Computed values

at 0 K, r2SCAN run on AgHgPS4 [Pc] finished: largest clamped Pockels coefficient r = 7.94 pm/V, largest clamped n³r over the permittivity along the field = 10.95 pm/V, clamped n³r in the best direction = 140.1 pm/V
at 0 K, r2SCAN run on NaLaGeSe₄ [Ama2, no. 40] finished: largest clamped Pockels coefficient r = 7.61 pm/V, largest clamped n³r = 122.8 pm/V, largest clamped n³r over the permittivity along the field = 9.33 pm/V